- SnMgO2 (space group P2_1/m, monoclinic): r²SCAN V/N 16.0 Å^3/atom
- MgTaRuAu (space group F-43m, cubic), lattice fixed to that of MgTaRuIr: MACE-MPA-0 (machine-learned potential) elastic constant C11 214.4 GPa, elastic constant C12 229.5 GPa, elastic constant C44 80.92 GPa
- AlNb2Mo (space group Immm, orthorhombic): WC theoretical band gap E_g 0.00 eV
- Sn4Pb (space group P-3m1, trigonal), lattice fixed to that of In4Pb: MACE-MPA-0 (machine-learned potential) polycrystalline shear modulus in the Voigt-Reuss-Hill approximation 6.26 GPa, VRH Young's modulus 17.91 GPa, elastic constant C11 52.38 GPa, elastic constant C12 39.37 GPa, elastic constant C13 34.34 GPa, elastic constant C33 64.18 GPa
- Gd2S2Te (space group I4/mmm, tetragonal): PET-OMat-S (machine-learned potential) formation enthalpy -1.65 eV per atom
- Ag2InF5 (space group Cmcm, orthorhombic), biaxial ε_∥ = +0.5%, (010) plane: r²SCAN V/N 17.4 Å^3/atom
- ordered IrRhZnAl0.75Ga0.25 (space group P-42m, tetragonal): HSE06 formation enthalpy -0.84 eV per atom
- Cu2CdSnSeTe3 (space group Cm, monoclinic): HSE06 theoretical band gap E_g 0.64 eV
- Cu2HgSnSe2S2 (space group Fmm2), -1.6% biaxial strain in the (001) plane: HSE06 theoretical direct band gap 0.567 eV
- ordered Hg0.5Zn0.5Se0.5Te0.5 (space group Cc, monoclinic): HSE06 V/N 28.9 Å^3/atom
- Nb2PtAg3 (space group Pmm2): PET-OMat-S (machine-learned potential) lowest optical-branch frequency at the BZ center (negative for an imaginary mode) 47.27 cm-1
- Kr (space group P63/mmc), at 4 GPa: r2SCAN+rVV10 theoretical direct band gap 8.373 eV [lab value: Kr (solid, Fm-3m) at ambient pressure: band gap 11.61 eV]